First-principles data

r²SCAN+rVV10 predicts that MgCd5S6 (No. 8) (-3.6% biaxial strain in the (010) plane, other dimensions held) has a theoretical VBM–CBM gap of 1.99 eV. r2SCAN meta-GGA gives InGa3Al2P2As4 (No. 1) a mean atomic volume of 22.8 Å^3/atom. HSE06 hybrid DFT gives Ir3Au (Cmmm) (on the lattice of Pt3Au) a mean density of states in a window of roughly ±0.2 eV centred on EF of 1.085 states/eV per atom. DFT (PBEsol) gives HfZrCoNi (Amm2) (+2% biaxial strain in the (001) plane) a lowest Γ-point phonon frequency excluding acoustic modes (imaginary reported as negative) of 114.6 1/cm.